Computed values

compound; symmetry; method; direct absorption edge (α = 1 μm⁻¹) [eV]; calculated absorption onset energy minus bandgap [eV]; direct absorption edge (α = 10 μm⁻¹) [eV]; α_dir(589 nm) [per μm]; η_max of an ideal 0.5 μm thick solar cell (direct transitions only) [%]
Al2O4Sn; Ama2, #40; r2SCAN shifted to the HSE06 gap; 4.73; 0.05; 4.90; 0.00; 0.0